First-principles data

Calculations on missing oxygen atom in an amorphous InGaZnO₄ network quenched at 270 K/ps (number of atoms: 168, sample index: 6) with HSE06 (relaxed in HSE06) + transition-state theory with r2SCAN prefactors (remark: a learned potential made the glass; not checked against measurements) yield an activation energy of the defect's diffusivity (charge +2, 100 to 400 °C) of 1.23 eV and a log10 of the diffusivity's Arrhenius prefactor in cm²/s (charge +2, 100 to 400 °C) of -1.2.
With optB88-vdW//r2SCAN+rVV10, we obtain for dichlorobis(cyclopentadienyl)hafnium adsorbed on a full inhibitor layer of bis(dimethylamino)dimethylsilane (bound by SiMe2(NMe2)2 + H* → SiC4H12N* + C2H7N; 2.1 per nm²) on a-SiO₂ (4.1 OH/nm²) (1.45 nm² surface unit cell) (remark: not checked against measurements; one patch of a glass that a learned potential made; the slab has a lower form) a molecular adsorption energy (negative if bound) of -1.16 eV.